Calculated properties

Sc3RhNi2 (P4/mmm)
functional: PET-OMat-S (machine-learned potential)
formation energy: -0.7 eV per atom

Zr2RuZn (P4/mmm), (110) surface, 11.5 Å thick film
functional: TASK
work function: 3.7 eV